Simulation summary

Al$_{0.75}$Sc$_{0.25}$N in the flat-layer P6_3/mmc-type hexagonal structure (planarity imposed), with Mg on 8.33% and Hf on 8.33% of cation sites, fully relaxed Al$_{28}$Sc$_{12}$Hf$_{4}$Mg$_{4}$N$_{48}$ supercell, one special quasi-random structure by HSE06 on r²SCAN+rVV10 geometries (remark: not checked against measurements) -> relative energy with respect to the wurtzite phase 45.7 meV per formula unit
amorphous ternary oxide containing indium and zinc in a mole ratio of 5 to 1, In atom (bonded to 5 O; 3.78 Å from the defect) at an O vacancy holding one H (charge +1; as H on metal; the missing O was bonded to 4 In; nearest metals In at 2.0 Å, In at 2.4 Å, In at 2.5 Å, In at 2.7 Å and Zn at 3.1 Å) by LAK on r²SCAN geometries (remark: such values missed their lab check, which had only other elements; a learned potential made the glass) -> QCC C_Q for In-115 -117 MHz
SiO$_{2}$(101) surface (α-cristobalite) bearing 4.9 OH/nm² as single silanols, reaction O-Co(C5H5)* + HCOOH → O-Co(O2CH)* + CpH (co-reactant's ligand exchange; following O-H* + CoCp2 → O-Co(C5H5)* + CpH; the grafted Co is bonded to one O and one OH of the surface), periodic surface cell, 1.63 nm² by HSE06-D3(BJ)//r²SCAN+rVV10 (remark: not checked against measurements; the reference surface isn't in its lowest form) -> product desorption energy 0.19 eV
glassy Ga$_{2}$O$_{3}$, Ga atom (bonded to 4 O; to 5 O without the defect; 2.46 Å from the defect) at an O vacancy (charge +2; the missing O was bonded to 3 Ga; nearest metals Ga at 1.8 Å, Ga at 2.5 Å, Ga at 2.5 Å, Ga at 2.5 Å and Ga at 3.1 Å) by HSE06 on r²SCAN geometries (remark: such values missed their lab check; a learned potential made the glass; includes a lasting rearrangement of the glass) -> ⁷¹Ga quadrupolar coupling constant C_Q 19.8 MHz
aqueous cleavage of the Ge-Ge bond of GeH-Ge at a corner of a ten-atom cage cut from germanium and capped with H, as on a (111) face (a cluster model of germanium) by F⁻, with 3 extra water molecules treated explicitly, 1 mol L⁻¹ etchant, direct pathway involving no adduct by PBE0-D3(BJ)/SMD//B3LYP-D4 (remark: this method missed its lab check) -> Gibbs free energy of the reactant complex relative to the separated reactants at 25 °C 29.4 kJ/mol, Gibbs free energy of the intermediate (bond cleaved, new group on the central atom) relative to the separated reactants at 25 °C 136.6 kJ/mol, Gibbs free energy ΔG at 25 °C of the second transition state, in which the Ge–O bond forms and hydrogen is transferred, referenced to infinitely separated reactants 167.9 kJ/mol, Gibbs free energy of the product complex relative to the separated reactants at 25 °C 104.7 kJ/mol
4H-SiC:S (P63mc, 1.56% of Si sites, [S] = 7.6×10²⁰ cm⁻³), periodic array of neutral dopants, hexagonal site beside 4 C, at the undoped r2SCAN lattice, site symmetry m, no SOC by TASK on r²SCAN geometries (remark: not checked against measurements; another form is close in energy, and other methods may prefer it) -> doping shift ΔE$_{v}$ of the lowest-energy component of the split VB edge -0.345 eV, SW of the lowest VBM sublevel 9 %, doping-induced shift of the second-lowest sublevel of the split valence band edge -0.017 eV, weight of the second-lowest split VBM level in the spectral function 48 %, shift of the third-lowest valence-band-edge sublevel upon doping 0.144 eV, SW of the third-lowest valence-band-edge sublevel 34 %
wet-etch step in which aqueous HF$_{2}$⁻ breaks the Si-O bond of the SiO$_{2}$ cluster model Si(OH)$_{2}$F-OSiH$_{3}$, 2 additional explicit water molecules, 1 M etchant, associative mechanism by LC-ωPBE-D3(BJ)/SMD//B3LYP-D4 (remark: this method missed its lab check; in ωB97M-V/SMD it lies below a neighboring minimum, so is no barrier from that side; the vibrations don't confirm a saddle) -> ΔG of TS2 vs. separated reactants (H transfer, 25 °C) 27.4 kJ/mol
clean (001) face of HfO$_{2}$ in the monoclinic phase, Cl atom (bonded to B, and to 2 Hf of the surface; one of 2 alike) of intact adsorbed BCl3, adsorbate coverage of 0.95 per nm² by HSE06 ΔSCF on r²SCAN+rVV10 geometries (remark: not checked against measurements; the surface is metastable, as it has a lower form; at best metastable, as a reacted form is lower; a bond of the surface opens) -> Cl 2p3/2 binding energy minus that of Cl bonded to B in gaseous BCl$_{3}$ -1.66 eV
alpha-alumina, calcium-fluorine pair (Ca$_\text{Al}$–F$_\text{O}$), charge +1, spin 1/2, about C1 symmetry, nucleus: Al with 6 O at 1.85 to 1.97 Å, 1.87 Å from the atom with the most spin by HSE (remark: the isotropic part lacks core polarization) -> aluminum-27 A-tensor principal value closest to zero -10.3 MHz, principal ²⁷Al hyperfine coupling of second-largest magnitude -12.2 MHz, principal ²⁷Al hyperfine coupling of largest magnitude -12.9 MHz
(110)-oriented silicon in which every top surface atom carries one H atom, etch step (*Si)(*SiH)2Si• + PF5(g) → (*Si)(*SiH)2SiF + PF4(g) (the dangling bond taking F from PF5), supercell cross-section 1.25 nm² by transition-state theory on HSE06-D3(BJ)//r²SCAN+rVV10 with a ωB97M-V cluster correction (remark: r2SCAN+rVV10 missed its lab check on barriers; semilocal DFT tends to lower or remove radicals' barriers) -> log10 reaction rate (s⁻¹ per free site, from gas, 1 Torr, 25 °C) -7.2, log10 reaction rate (s⁻¹ per free site, from gas, 1 Torr, 250 °C) -3.6, log10 reaction rate (s⁻¹ per free site, from gas, 1 Torr, 600 °C) -1.4, log10 k (k in s⁻¹, reaction from the adsorbed state, 25 °C) 3.0
nitrogen-doped t-Hf$_{0.5}$Zr$_{0.5}$O$_{2}$ (P42/nmc), anion-site dopant fraction 3.12%, compensating oxygen-vacancy fraction 1.56% of O sites, lattice-matched to the polar phase's (001) plane under -2% biaxial strain, own minimum-energy orientation, cation disorder from a single Hf$_{16}$Zr$_{16}$O$_{61}$N$_{2}$ SQS by r²SCAN+rVV10 -> average effective coordination number of N 3.9, mean bond length around N 2.146 Å
amorphous oxide with a metal composition of In:Ga:Zn = 2:1:3, O atom (bonded to 1 In, 1 Ga and 2 Zn; 2.88 Å from the defect) at interstitial H (charge -1; as a hydroxyl; nearest metals Zn at 2.3 Å, Zn at 2.4 Å, Zn at 2.5 Å, Zn at 2.6 Å and In at 2.8 Å) by LAK on r²SCAN geometries (remark: such values missed their lab check; a learned potential made the glass; metals trap two of the electrons, and in HSE06 such forms are almost never as stable as charge +1; includes a lasting rearrangement of the glass) -> ¹⁷O quadrupolar coupling constant C_Q 3.05 MHz
amorphous oxide with a metal composition of In:Ga:Zn = 2:3:1, O atom (neighbours Ga at 1.84 Å (which has 4 O), Ga at 1.89 Å (5 O), Zn at 1.94 Å (4 O)), pristine, quenched model 3, 1 eV broadening, energies calibrated against the measured ZnO peak by LAK with a full core hole on r²SCAN geometries (remark: such values missed their lab check; a learned potential made the glass) -> oxygen K-edge photoabsorption onset (defined by σ reaching 0.25 Mb) 532.59 eV, centre of gravity of the oxygen K-edge X-ray absorption spectrum over 528–548 eV 538.77 eV, X-ray absorption peak energy E$_{p}$ (O K edge, 1st of 2 peaks) 535.4 eV, O K-edge NEXAFS peak energy (2nd peak out of 2) 546.4 eV
interstitial B in the subsurface region of the Si/Ti-terminated C54 TiSi$_{2}$(131) surface, lattice constants a < b < c, 1.4 B per nm², energetically preferred site up to 2.15 Å deep by rev-vdW-DF2 -> ν$_{min}$(B) (lowest of 3 modes, fixed host) 394 1/cm, B vibrational frequency (second highest of three modes, frozen lattice) 494 1/cm, ν$_{max}$(B) (highest of 3 modes, fixed host) 504 1/cm
Mg-Ge co-doped wurtzite AlN with 25% Mg and 25% Ge on the cation sites, zero external stress, single Al$_{24}$Mg$_{12}$Ge$_{12}$N$_{48}$ SQS cell, concerted ferroelectric switching via layered hexagonal geometry by r²SCAN (remark: not checked against measurements) -> barrier height for polarization switching 276.1 meV per formula unit, energy of the switched state relative to the initial state, with the dopant sites unchanged 13.6 meV per formula unit, ferroelectric polarization P$_{s}$ along c, half of the total reversal 2P_s 130.3 μC/cm2
one Sn atom on free-standing monolayer 1T-HfSe2 with two Se vacancies, one in each face and as close as they can be by HSE06+rVV10 on r²SCAN+rVV10 geometries (remark: not checked against measurements; may not be converged; the empty opening is metastable; assumes that the spin changes freely; leaving the opening costs more) -> out-of-plane migration barrier through the layer from the landing site 0.22 eV, energy barrier for passing through the monolayer from its lowest-energy site 0.43 eV
Σ3 (111)[1-10] symmetric tilt grain boundary in fcc Ag, elongated normal to the grain boundary at 0 K with transverse dimensions constrained, 12-site bicrystal of least width 2.9 Å, boundaries separated by 14 Å, 450 eV plane-wave cutoff, strain based on the clean bicrystal's length, positive values tensile by RPBE -> axial stress at an applied strain of 18% 9.3 GPa, axial stress at an applied strain of 18.75% 9.3 GPa, axial stress at an applied strain of 19.5% 9.3 GPa, axial stress at an applied strain of 21% 9.2 GPa
equilibrium [Ti(H$_{2}$O)$_{6}$]³⁺ + C$_{2}$H$_{4}$O$_{7}$P$_{2}$⁴⁻ ⇌ [Ti(C$_{2}$H$_{5}$O$_{7}$P$_{2}$)(OH)(H$_{2}$O)$_{3}$]⁻ + 2 H$_{2}$O in aqueous solution, ligand, in any protonation state: 1-hydroxyethane-1,1-diphosphonate by ωB97M-V/C-PCM//B3LYP-D4 with no outer waters (remark: the same calculation in ωB97M-V/SMD missed its lab check) -> decadic logarithm of the complexation constant at 25 °C 80.0
formation of 2 bromine adatoms from adsorbed Br$_{2}$ on silicon-terminated tetragonal WSi$_{2}$(112) by rev-vdW-DF2 (remark: this method missed its lab check; no saddle, as the path falls straight to the products; a reactant or product has no intact minimum) -> apparent barrier along the proposed path, referenced to the gas-phase reactant -1.33 eV
interstitial Ge atom in hydrogenated amorphous carbon (a-C:H) containing 36 at.% H, energetically preferred site of each cell, arithmetic mean over cells by PBEsol on r²SCAN geometries (remark: not checked against measurements; the glass is a bond-switching model; charge or spin leaves the guest in some cells; inside a band) -> (+/0) CTL above the VBM -0.38 eV
rhombohedral barium titanate, calcium-for-barium substitution (Ca$_\text{Ba}$) by DD-RSH-CAM (remark: this charge state isn't settled) -> closest calcium–oxygen distance, charge state +4 2.36 Å, Ca displacement from the ideal lattice site, charge state +4 0.51 Å
cubic perovskite strontium titanate, rhenium-for-strontium substitution (Re$_\text{Sr}$) by G0W0 from r²SCAN + r²SCAN relaxation energies (remark: spin-orbit coupling matters here, and is left out; less sure for a partly filled d or f shell; an unsure finite-size correction; the host's gap is unsure; not converged with the cell's size; not checked against measurements) -> (5+/4+) CTL above the VBM 1.27 eV
hydrogen-passivated Si$_{0.5}$Ge$_{0.5}$(100)-2×1 surface with a single H bonded to every dimer atom, etch step (*Ge)(*Si)Ge(OH)2 + H2O(g) → (*Ge)Ge(OH)3 + *SiH (H2O breaking the Ge-Si back bond; once the site has reacted with 1 H2O), Ge site (starting bonds O 1.79, O 1.80, Si 2.40, Ge 2.44 Å) whose 2.40 Å bond is broken, cell area 1.22 nm² by r²SCAN+rVV10 (remark: its k-points omit Γ, so the gap may be too wide; one random arrangement of the alloy) -> calculated HOMO–LUMO gap of the thin slab before the step, including surface states 1.69 eV, calculated band gap of the thin slab at the transition state, including surface states 1.32 eV, calculated thin-slab band gap including surface states with the products adsorbed 1.82 eV
clean (-111) face of ZrO$_{2}$ in the monoclinic phase, S atom (bonded to 2 H, and to Zr of the surface; donating an H bond to O) of intact adsorbed H2S, adsorbate coverage of 0.75 per nm² by r²SCAN+rVV10 (remark: at best metastable, as a reacted form is lower) -> smallest bond length d(S–H) 1.35 Å, largest bonded S–H distance 1.38 Å, distance from adsorbate S to the bonded surface Zr atom 2.85 Å, H···O distance of the donated hydrogen bond 1.84 Å, height along the surface normal, measured from the adsorbate-free slab's topmost heavy atom 1.6 Å